DFT results

crystal & symmetry & case & method & remark & result \\
\hline
otherwise H-saturated Si(001)(2×1) containing SB steps without rebonding & - & reaction SiHCl(g) → SiHCl* (addition to dangling bonds; the Si atom bridges the two sites) at two neighbouring atoms of a step's edge (bare Si and bare Si), 4.73 nm² simulation cell & r²SCAN+rVV10 & - & minimum length of the two newly formed Si-Si bonds in the product state 2.40 angstrom; d_Si–Si in the final state (FS), longer of two bonds formed 2.40 angstrom \\
C & Fd-3m & substitutional Y atom, charge state -1, free-carrier scattering neglected, defect concentration 1 × 10²⁰ cm⁻³ & r²SCAN + T-matrix and Boltzmann transport & this method missed its lab check on dopants that give free carriers & average phonon-defect scattering rate at 4 THz due to force-constant changes only 6.8 ns⁻¹; average phonon-defect scattering rate at 6 THz due to force-constant changes only 110 ns⁻¹; average phonon-defect scattering rate at 8 THz due to force-constant changes only 880 ns⁻¹; average phonon-defect scattering rate at 12 THz due to force-constant changes only 120 ns⁻¹; average phonon-defect scattering rate at 16 THz due to force-constant changes only 170 ns⁻¹; average phonon-defect scattering rate at 24 THz due to force-constant changes only 140 ns⁻¹ \\
gaseous BClBr & - & name: bromochloroboron & ωB97X-D3(BJ) & - & interatomic distance d(B-Cl) 1.718 angstrom; interatomic distance d(B-Br) 1.884 angstrom; angle Br-B-Cl 125 degrees \\
*SiH2Br → *SiHBr + *H over W(110) & - & - & r²SCAN+rVV10//rev-vdW-DF2 & not checked against measurements & reaction energy for separately adsorbed reactants and products -0.50 eV \\
amorphous In-Ga-O with In:Ga = 1:1 & - & In atom (bonded to 6 O; 3.91 Å from the defect) at an O vacancy (charge +2; the missing O was bonded to 1 In and 2 Ga; nearest metals Ga at 1.7 Å, Ga at 1.8 Å, In at 2.1 Å, Ga at 3.0 Å and Ga at 3.2 Å) & LAK on r²SCAN geometries & such values missed their lab check, which had only other elements; a learned potential made the glass & nuclear quadrupole interaction constant C_Q(¹¹⁵In) 273 MHz \\
amorphous Si3N4 with surface densities of 4.3 NH2 and 4.3 NH per nm² & - & reaction Ru(dmbd)(CO)3 → RuC9H10O3(NH2)* (in which the surface's Si-N bond parts, with what it took from the surface in brackets; Ru(dmbd)(CO)3 = tricarbonyl(2,3-dimethylbutadiene)ruthenium) at a full inhibitor layer of acetic acid (bound by AcOH + NH2* → C2H3O2* + NH3; 4.3 per nm²), 1.16 nm² supercell, gas pressure 10 Pa & transition-state theory on ωB97M-V//r²SCAN+rVV10 & not checked against measurements; its edge-sharing tetrahedra may be unusually reactive; one patch of a glass that a learned potential made; the slab has a lower form; with estimated vibrations & log10 of the site-normalized net reaction rate in s⁻¹ at 150 °C, with competing channels neglected -15.9; log10 of the site-normalized net reaction rate in s⁻¹ at 250 °C, with competing channels neglected -13.5; log10 of the site-normalized net reaction rate in s⁻¹ at 350 °C, with competing channels neglected -12.6 \\
free pair of neutral beryllium and yttrium atoms & - & lowest state found, head-on (180° c.m. scattering), c.m. energies & scalar-relativistic MP2 & not checked against measurements & distance of closest approach at 1 eV 2.081 angstrom; distance of closest approach at 30 eV 1.063 angstrom; distance of closest approach at 100 eV 0.781 angstrom; distance of closest approach at 300 eV 0.543 angstrom; distance of closest approach at 1000 eV 0.3471 angstrom; distance of closest approach at 3000 eV 0.2035 angstrom \\
bare monoclinic-phase ZrO2 (-111) substrate & - & C atom (in C6H18HfN3; bonded to 3 H and N; one of 6 alike) of the adsorbed product of the step Hf(NMe2)4 → Hf(NMe2)3* + NMe2*, adsorbed at an areal density of 0.75/nm² & r²SCAN+rVV10 & the product may have lower forms & shortest C–H bond length 1.09 angstrom; d_max(C–H) 1.10 angstrom; C-N bond distance 1.45 angstrom; height above the topmost non-hydrogen atom of the adsorbate-free surface 4.1 angstrom \\
(100) 180° DW in the tetragonal phase of PbTiO3 & - & with a and b clamped to SrTiO3 & r²SCAN+rVV10 & this method missed its lab check & wall width 2ξ of a tanh profile 3.7 angstrom \\
*SiF2(CH3)2 → *SiF(CH3)2 + *F over Mo(110) & - & - & RPBE//rev-vdW-DF2 & the reactant is unbound in this method, so this means little & activation energy from the adsorbed reactant 1.03 eV \\
initially bare TiN(100), after adsorbing 16.8 H per nm² & - & 0.71 nm² cell & r²SCAN+rVV10 & a rebuilt layer, which a real surface needn't reach & ⟨q_Bader⟩ before modification, surface Ti sites taking up 1 added H 1.82 e; avg. Bader partial charge, surface Ti carrying 1 added H, after modification 1.80 e; starting mean length of the surviving Ti–N back bonds at surface Ti to which 1 added H will be bonded 2.100 angstrom; mean Ti–N back-bond length after modification, intact back bonds of surface Ti bonded to 1 added H 2.112 angstrom \\
amorphous Ga-Zn-O with Ga:Zn = 1:2 & - & O atom (bonded to 1 Ga and 3 Zn; 2.92 Å from the defect) at an O vacancy holding two H (charge 0; as two H on metals; the missing O was bonded to 2 Ga and 1 Zn; nearest metals Ga at 1.8 Å, Zn at 2.0 Å, Zn at 2.5 Å, Zn at 2.6 Å and Zn at 3.5 Å) & LAK on r²SCAN geometries & such values missed their lab check; a learned potential made the glass; includes a lasting rearrangement of the glass & C_Q(¹⁷O) -2.44 MHz \\